Computed values

1. MgZnSn2O6 [R3], +3.6% biaxial strain in the (0001) plane: PBE+D3 strain energy 29.76 meV/atom, average in-plane stress (tensile positive) 10.76 GPa
2. rhombohedral Co3NiSi4 [R3], +1.5% biaxial strain in the (0001) plane, other dimensions held: CHGNet 0.3.0 (machine-learned potential) strain energy 6.000 meV/atom, average in-plane stress (tensile positive) 5.917 GPa
3. TiWTe8 [P422], -1.2% biaxial strain in the (001) plane: PBEsol strain energy 3.171 meV/atom, average in-plane stress (tensile positive) -1.503 GPa
4. tetragonal ordered Hf0.25Zr0.75O2 [P-4m2], +1.6% biaxial strain in the (001) plane: PBE strain energy 9.284 meV/atom, average in-plane stress (tensile positive) 8.206 GPa
5. β-gallium oxide [C2/m], -0.75% biaxial strain in the (010) plane: GFN1-xTB (tight binding) strain energy 0.965 meV/atom, average in-plane stress (tensile positive) -1.876 GPa
6. FeTeS [Pmn21], +2.25% shear strain between [001] and [100]: PBEsol strain energy 1.867 meV/atom, tangential stress 1.601 GPa
7. monoclinic ordered Mg0.5Zn0.5O [Cm], +2.4% uniaxial strain along [010], other dimensions held: SevenNet-0 (machine-learned potential) strain energy 4.313 meV/atom, uniaxial stress (tension positive) 4.599 GPa
8. tetragonal ordered NaCl0.75Br0.25 [I4/mmm], +0.75% biaxial strain in the (100) plane: PBE strain energy 0.189 meV/atom, average in-plane stress (tensile positive) 0.370 GPa
9. WTe2 (tungsten ditelluride), two-dimensional crystal, +1.6% uniaxial strain in its plane, at right angles to a shortest lattice vector: Stillinger-Weber (force field) strain energy 2.428 meV/atom, 2D uniaxial stress σ (positive in tension) 1.312 N/m
10. GeSi5N8 [I-4], +1% biaxial strain in the (110) plane: GFN1-xTB (tight binding) strain energy 2.501 meV/atom, average in-plane stress (tensile positive) 3.730 GPa
11. monoclinic ordered Hf0.6Zr0.4N [C2/m], -2.4% uniaxial strain along [001]: optB88-vdW (remark: doubtful: it includes the strain energy of another functional's geometry) strain energy 12.87 meV/atom
12. monoclinic SiO2 (silica) [C2], -1% biaxial strain in the (001) plane: non-SCC DFTB (tight binding) strain energy 1.184 meV/atom, average in-plane stress (tensile positive) -1.180 GPa
13. BaSrO2 [R-3m], -1.2% biaxial strain in the (11-20) plane: PBEsol strain energy 2.882 meV/atom, average in-plane stress (tensile positive) -1.972 GPa
14. Sc4CdPb [P-6m2], +3% uniaxial strain along [1-100], other dimensions held: PET-MAD-S 1.6 (machine-learned potential) strain energy 7.080 meV/atom, uniaxial stress (tension positive) 3.030 GPa
15. cubic V6PtSi [Pm-3], -0.75% biaxial strain in the (001) plane: PBE strain energy 1.877 meV/atom, average in-plane stress (tensile positive) -2.863 GPa
16. CrTiNbN3 [P3m1], +2% biaxial strain in the (11-20) plane: PET-OMat-S (machine-learned potential) strain energy 9.585 meV/atom, average in-plane stress (tensile positive) 7.702 GPa
17. Ba3SnTi2O9 [P4/mmm], -0.5% biaxial strain in the (100) plane: rigid-ion Morse (force field) strain energy 0.519 meV/atom, average in-plane stress (tensile positive) -1.268 GPa
18. brookite titanium dioxide [Pbca], -1.5% uniaxial strain along [010]: Buckingham (force field) strain energy 0.875 meV/atom, uniaxial stress (tension positive) -1.718 GPa
19. tetragonal ordered W0.5Mo0.5O3 [P4/nmm], +1% biaxial strain in the (001) plane, other dimensions held: PBE strain energy 3.743 meV/atom, average in-plane stress (tensile positive) 4.486 GPa
20. rhombohedral BiSb3Te6 [R3m], +2.4% uniaxial strain along [1-100], other dimensions held: PBE+D3(BJ) strain energy 4.344 meV/atom, uniaxial stress (tension positive) 1.778 GPa
21. monoclinic ordered Ga0.75Al0.25N [Pm], +1.2% uniaxial strain along [010]: GFN1-xTB (tight binding) strain energy 0.825 meV/atom, uniaxial stress (tension positive) 1.727 GPa
22. hcp titanium, +0.5% uniaxial strain along [1-100]: PET-OMAD-S (machine-learned potential) strain energy 0.176 meV/atom, uniaxial stress (tension positive) 0.715 GPa
23. orthorhombic Pt2AgCu5 [Cmmm], +1.5% biaxial strain in the (010) plane, other dimensions held: SevenNet-l3i5 (machine-learned potential) strain energy 6.360 meV/atom, average in-plane stress (tensile positive) 4.785 GPa
24. Mg4Ge2SnSiN8 [P1], +1.5% shear strain between [001] and [100]: PET-MAD-S 1.6 (machine-learned potential) strain energy 0.765 meV/atom, tangential stress 1.381 GPa
25. HfZrO4 [Pmmn], +1.6% biaxial strain in the (001) plane: MACE-MPA-0 (machine-learned potential) strain energy 9.640 meV/atom, average in-plane stress (tensile positive) 8.201 GPa
26. hexagonal MoRe6Co [P-6m2], +1% biaxial strain in the (11-20) plane: MACE-MPA-0 (machine-learned potential) strain energy 4.418 meV/atom, average in-plane stress (tensile positive) 4.777 GPa
27. Ta2O5 [Pmmn], +1% biaxial strain in the (100) plane, other dimensions held: PET-OMat-S (machine-learned potential) strain energy 3.791 meV/atom, average in-plane stress (tensile positive) 4.107 GPa
28. LaBi3O8 [Cm], +3% biaxial strain in the (100) plane: MACE-MPA-0 (machine-learned potential) strain energy 13.99 meV/atom, average in-plane stress (tensile positive) 4.326 GPa
29. GeBi2Te4, two-dimensional crystal, +3% biaxial strain in its plane: PET-OMat-S (machine-learned potential) strain energy 10.82 meV/atom, mean in-plane 2D stress (positive = tensile) 2.290 N/m
30. Sr2CaO3 [P-3m1], -1.2% biaxial strain in the (0001) plane: PBE strain energy 3.073 meV/atom, average in-plane stress (tensile positive) -2.354 GPa
31. tetragonal ordered Sn0.5Ge0.25Si0.25 [P-4m2], -1.5% biaxial strain in the (001) plane: LDA strain energy 3.977 meV/atom, average in-plane stress (tensile positive) -1.546 GPa
32. rhombohedral ordered AlP0.5As0.5 [R3m], +1% biaxial strain in the (0001) plane: PET-MAD-S 1.6 (machine-learned potential) strain energy 2.188 meV/atom, average in-plane stress (tensile positive) 1.602 GPa